First-principles data

With PBEsol, we obtain for V2NP (P63/mmc) a C33 of 404.4 GPa, a C44 of 167.2 GPa, an isotropic Poisson ratio (VRH) of 0.279, a longitudinal wave velocity of the polycrystalline aggregate of 8.539 km s⁻¹, a transverse sound velocity v_t of the polycrystalline aggregate of 4.730 km s⁻¹ and a Debye temperature Θ_D from the average sound velocity of 712.9 K. Calculations on BaMgAg2V2O8 (P-3) with PBEsol yield a C33 of 114.3 GPa, a C44 of 32.10 GPa, an isotropic Poisson ratio (VRH) of 0.339, a longitudinal wave velocity of the polycrystalline aggregate of 5.030 km s⁻¹, a transverse sound velocity v_t of the polycrystalline aggregate of 2.484 km s⁻¹ and a Debye temperature Θ_D from the average sound velocity of 350.3 K. With PBEsol, we obtain for IrPd2NiGe2 (P-4m2) a C33 of 328.1 GPa, a C44 of 37.29 GPa, an orientationally averaged unscreened plasma frequency of 3.971 eV, a Drude ħω_p (ab-plane component) of 4.220 eV, a c-axis Drude plasma frequency of 3.419 eV and an orientation-averaged ρλ product of 15.87 10⁻¹⁶ Ω m². Calculations on NaCaP (P4/nmm) with PBEsol yield a C33 of 86.50 GPa, a C44 of 32.62 GPa, an isotropic Poisson ratio (VRH) of 0.208, a longitudinal wave velocity of the polycrystalline aggregate of 6.105 km s⁻¹, a transverse sound velocity v_t of the polycrystalline aggregate of 3.705 km s⁻¹ and a Debye temperature Θ_D from the average sound velocity of 431.7 K. With PBEsol, we obtain for SnGe4Pb (P3m1) a C33 of 97.74 GPa, a C44 of 25.81 GPa, an isotropic Poisson ratio (VRH) of 0.271, a longitudinal wave velocity of the polycrystalline aggregate of 3.782 km s⁻¹, a transverse sound velocity v_t of the polycrystalline aggregate of 2.121 km s⁻¹ and a Debye temperature Θ_D from the average sound velocity of 232.4 K. Calculations on La4ZnIn (P4/mmm) with PBEsol yield a C33 of 34.75 GPa, a C44 of 23.45 GPa, an orientationally averaged unscreened plasma frequency of 4.291 eV, a Drude ħω_p (ab-plane component) of 4.773 eV, a c-axis Drude plasma frequency of 3.111 eV and an orientation-averaged ρλ product of 11.08 10⁻¹⁶ Ω m². With PBEsol, we obtain for MgHgSi2As4 (I-4) a C33 of 81.20 GPa, a C44 of 40.24 GPa, an isotropic Poisson ratio (VRH) of 0.303, a longitudinal wave velocity of the polycrystalline aggregate of 4.513 km s⁻¹, a transverse sound velocity v_t of the polycrystalline aggregate of 2.399 km s⁻¹ and a Debye temperature Θ_D from the average sound velocity of 278.6 K. With PBEsol, we obtain for In3TiRh4 (P4/mmm) a C33 of 221.5 GPa, a C44 of 84.04 GPa, an isotropic Poisson ratio (VRH) of 0.344, a longitudinal wave velocity of the polycrystalline aggregate of 5.048 km s⁻¹, a transverse sound velocity v_t of the polycrystalline aggregate of 2.459 km s⁻¹ and a Debye temperature Θ_D from the average sound velocity of 328.2 K.